DFT results

## BiSbTe$_{3}$ (P2/m, no. 10), 2D slab, 2 layers
PBEsol+D3(BJ) results
CBM depth below vacuum: 4.46 eV

## W2S3Se (P3m1), neutral Se-on-S antisite (site 2 of 3), 24-atom cell
r2SCAN+rVV10 results
calculated widest DOS gap near the Fermi level E$_{F}$: 0.909 eV
calculated ε(lowest unoccupied) − ε(highest occupied): 0.909 eV

## InAl4P3As2 (R3m)
PBE results
atomic volume: 23.0 A^3/atom

## Pt2Mo-type VNi$_{2}$(110) slab, 8.1 Å film
MEAM (force field) results
γ$_{surf}$: 2.00 J m-2

## ZrOS (P213), (001) surface, 5.7 Å film
LDA results
calculated lowest direct bandgap: 2.374 eV

## BiSbCl$_{8}$ (Immm, no. 71)
PBE+D3(BJ) results
remark: doubtful: the cells may differ in a second way, such as a distortion that only some of them made, so their differences needn't come from the stated change
atomic volume: 28.6 A^3/atom

## MgSi$_{2}$ (R$\bar{3}$m, no. 166)
revPBE+D3(BJ) results
remark: doubtful
density of states N(E) averaged over approximately E$_{F}$ ± 0.4 eV: 0.232 states/eV per atom

## magnesium monoxide (Fm$\bar{3}$m, no. 225)
HSE06+D3(BJ) results
calculated E$_{gap}$: 6.15 eV
experiment: band gap 7.5 eV (rocksalt, approximate value)

## NiCuAl(010) slab (Cm, no. 8), 4.1 Å film
PBE results
γ$_{surf}$: 1.77 J m-2

## YB2C2 (P4/mbm), (101) surface, 10.2 Å film
r2SCAN results
density of states N(E) averaged over approximately E$_{F}$ ± 0.2 eV: 0.184 states/eV per atom

## CaZrTa$_{2}$O$_{8}$ (C2, no. 5), niobium incorporated on the tantalum sublattice ($\mathrm{Nb_{Ta}}$) (site 2 of 2), 1 in 4
PBEsol results
ΔE$_{sub}$: 0.40 eV

## CaAgP (P$\bar{6}$2m, no. 189), cadmium incorporated on the silver sublattice ($\mathrm{Cd_{Ag}}$), 1 in 9
PBEsol results
ΔE$_{sub}$: 0.87 eV

## WC-type tantalum monoarsenide(11$\bar{2}$0) slab, 11.8 Å film
PBEsol results
work function: 4.33 eV

## copper disulphide(001) slab (Pa$\bar{3}$, no. 205), 5.8 Å film
r2SCAN+D4 results
work function: 5.47 eV

## WMoO$_{6}$ (Amm2, no. 38)
LDA results
remark: doubtful: it includes the strain energy of another functional's geometry
enthalpy of formation: -2.32 eV/atom

## NbMo2CN2 (P-6m2)
PBEsol results
a: 2.894 Å
c: 8.438 Å

## rhenium monosilicide (P2$_{1}$3, no. 198), manganese incorporated on the rhenium sublattice ($\mathrm{Mn_{Re}}$), 1 in 16
PBEsol results
a: 4.750 Å
mean distance between the dopant and its 13 nearest neighbours: 2.681 Å
volume change per atom: -0.825 %

## CuPt-ordered Ga$_{2}$AsSb (R3m, no. 160), neutral lithium interstitial ($\mathrm{Li_{i}}$), 52-atom cell, from the pure elements
PW91 results
remark: doubtful: it includes the strain energy of another functional's geometry
formation enthalpy: -0.05 eV

## AuCu$_{4}$ (R$\bar{3}$m, no. 166)
LDA results
density of states N(E) averaged over approximately E$_{F}$ ± 0.2 eV: 0.299 states/eV per atom

## Hf$_{3}$TiTe$_{8}$ (P2/m, no. 10)
optB88-vdW results
enthalpy of formation: -0.83 eV/atom

## MgZnSn$_{2}$O$_{6}$ (Pmc2$_{1}$, no. 26)
SevenNet-0 (machine-learned potential) results
enthalpy of formation: -1.79 eV/atom

## TiCoSi(100) slab (Pnma, no. 62), 9.1 Å film
LDA results
density of states N(E) averaged over approximately E$_{F}$ ± 0.2 eV: 0.819 states/eV per atom

## rock-salt lanthanum monoselenide
PBE results
a: 6.104 Å
experiment: a = 6.067 Å (fcc)

## ScIn$_{2}$AlO$_{6}$ (Cm, no. 8), neutral indium interstitial ($\mathrm{In_{i}}$), 30-atom cell, from the pure elements
PBEsol results
remark: doubtful: it includes the strain energy of another functional's geometry
formation enthalpy: 2.69 eV